{"compound": "TlZnGaO4", "space_group": "#160", "method": "r2SCAN meta-GGA", "mass that the first step gives off as O2 [%]": 3.0}
{"compound": "NaRa2IO6", "space_group": "#194", "method": "r2SCAN meta-GGA", "mass that the first step gives off as O2 [%]": 9.2}